First-principles data

[RPBE on rescaled r²SCAN geometries] molybdenum (space group Im-3m), (100) cleavage through a layer of substitutional Mg on Mo sites, 2.52 Mg per nm² or 1 per 4 primitive cells of the plane, neutral cell, cut between atomic planes 1.58 Å apart (remark: the same calculation in r2SCAN missed its lab check; may be of another magnetic state): change in relaxed cleavage energy per magnesium atom (energy of segregation from the crystal to the cleaved surface, negative means embrittlement) = -2.18 eV, relative change in relaxed work of separation with respect to the pure crystal = -14.5 %